{"compound": "C26H26Br2O2P2", "space_group": "P-1, triclinic", "method": "r²SCAN+rVV10 shifted to the HSE06 gap", "589 nm refractive index for polarization 26° off the c-axis": 1.70, "n (λ = 589 nm, E at 34° to a)": 1.83, "principal refractive index at 589 nm (11° from b)": 1.94}
{"compound": "Rb3ScSb2", "space_group": "Ibam, orthorhombic", "method": "r²SCAN+rVV10 shifted to the HSE06 gap", "refractive index at 589 nm for light polarized along a": 3.09, "nb(589 nm)": 3.15, "refractive index n in the crystallographic c direction at λ = 589 nm": 3.27}
{"compound": "UCl3·7H2O", "space_group": "P-1", "method": "r²SCAN+rVV10 shifted to the HSE06 gap", "589 nm refractive index for polarization 3° off the c-axis": 1.62, "n (λ = 589 nm, E at 37° to a)": 1.65, "principal refractive index at 589 nm (35° from b)": 1.67}
{"compound": "NH4Sb(PO4)F·H2O", "space_group": "P-1", "method": "r²SCAN+rVV10 shifted to the HSE06 gap", "n (λ = 589 nm, E nearly ⊥ ab)": 1.63, "n (λ = 589 nm, E at 39° to a)": 1.73, "principal refractive index at 589 nm (39° from b)": 1.73}
{"compound": "MgV3O8", "space_group": "C2/c, monoclinic", "method": "r²SCAN+U shifted to the HSE06 gap", "589 nm refractive index for polarization 31° off the c-axis": 2.16, "n (λ = 589 nm, E at 42° to a)": 2.18, "nb(589 nm)": 2.22}
{"compound": "LiSCN", "space_group": "Pnma, orthorhombic", "method": "r²SCAN shifted to the HSE06 gap", "refractive index at 589 nm for light polarized along a": 1.96, "nb(589 nm)": 1.68, "refractive index n in the crystallographic c direction at λ = 589 nm": 2.28}
{"compound": "LaPr2N3", "space_group": "Immm, orthorhombic", "method": "r²SCAN shifted to the HSE06 gap", "refractive index at 589 nm for light polarized along a": 2.65, "nb(589 nm)": 2.63, "refractive index n in the crystallographic c direction at λ = 589 nm": 2.65}
{"compound": "LiNb6Cl19", "space_group": "Pmma, orthorhombic", "method": "r²SCAN+rVV10 shifted to the HSE06 gap", "refractive index at 589 nm for light polarized along a": 2.12, "nb(589 nm)": 2.15, "refractive index n in the crystallographic c direction at λ = 589 nm": 2.29}